tetragonal YZr$_2$Ni [#99] / r²SCAN / reflectance at 450 nm 57 % / reflectance at 550 nm 56 % / reflectance at 633 nm 60 % / reflectance at 650 nm 59 %
cubic ScMgPdSn [#216] / r²SCAN / reflectance at 450 nm 42 % / reflectance at 550 nm 34 % / reflectance at 633 nm 48 % / reflectance at 650 nm 51 %
trigonal Cr$_2$Al [#164] / r²SCAN / reflectance at 450 nm 52 % / reflectance at 550 nm 52 % / reflectance at 633 nm 56 % / reflectance at 650 nm 56 %
MgCu4ZnIn2 [P4/mmm] / r²SCAN / reflectance at 450 nm 69 % / reflectance at 550 nm 67 % / reflectance at 633 nm 64 % / reflectance at 650 nm 64 %
ScZr2Al2 [P4/mbm] / r²SCAN / reflectance at 450 nm 39 % / reflectance at 550 nm 42 % / reflectance at 633 nm 46 % / reflectance at 650 nm 47 %
monoclinic Y$_3$Cu$_3$Ga$_8$ [#12] / r²SCAN / reflectance at 450 nm 56 % / reflectance at 550 nm 59 % / reflectance at 633 nm 59 % / reflectance at 650 nm 59 %
hexagonal CaZrSe$_3$ [#194] / r²SCAN+rVV10 / reflectance at 450 nm 30 % / reflectance at 550 nm 36 % / reflectance at 633 nm 33 % / reflectance at 650 nm 33 %
monoclinic RbNa$_2$Te$_2$ [#11] / r²SCAN+rVV10 / reflectance at 450 nm 21 % / reflectance at 550 nm 16 % / reflectance at 633 nm 13 % / reflectance at 650 nm 12 %
tetragonal ZrTi$_2$Co [#123] / r²SCAN / reflectance at 450 nm 55 % / reflectance at 550 nm 57 % / reflectance at 633 nm 57 % / reflectance at 650 nm 58 %
cubic Ti$_3$AlO [#221] / r²SCAN / reflectance at 450 nm 54 % / reflectance at 550 nm 58 % / reflectance at 633 nm 51 % / reflectance at 650 nm 51 %
rhombohedral Ba$_2$Mg$_{15}$In$_2$ [#166] / r²SCAN / reflectance at 450 nm 78 % / reflectance at 550 nm 77 % / reflectance at 633 nm 78 % / reflectance at 650 nm 78 %
orthorhombic YAuGa [#44] / r²SCAN / reflectance at 450 nm 42 % / reflectance at 550 nm 48 % / reflectance at 633 nm 51 % / reflectance at 650 nm 52 %